First-principles data

We ran HSE06 on r²SCAN geometries on a Zn atom (bonded to 4 O at 1.95 to 2.02 Å) in a-InGaZnO$_4$ cooled at a rate of 270 × 10¹² K/s (defect-free, quenched sample 7) (remark: such values missed their lab check; a learned potential made the glass) and found that its electric quadrupole interaction constant C_Q(⁶⁷Zn) is 10.2 MHz.